Simulation summary

Formula & Symmetry & System & Theory & Remark & r²SCAN adsorption energy of NH$_{3}$ [eV] \\
\hline
YHfN2 & R-3m & (10-14) surface, slab: large & r²SCAN & - & -0.78 \\
(001) tetragonal Pd$_{2}$SbTb$_{5}$ surface & I4/mcm, No. 140 & - & r²SCAN & - & -1.13 \\
(001) tetragonal La$_{2}$NiO$_{4}$ surface & P4$_{2}$/ncm, No. 138 & slab: large & r²SCAN & - & -0.67 \\
(001) tetragonal HfN$_{5}$Zr$_{4}$ surface & I4/m, No. 87 & - & r²SCAN & - & -0.91 \\
(100) eta-N$_{3}$Ta$_{2}$ surface & Pnma, No. 62 & slab: large & r²SCAN & - & -1.24 \\
tetragonal B$_{2}$W$_{3}$ & P4/mbm, No. 127 & - & r²SCAN & −1.62 eV on another face & -1.26 \\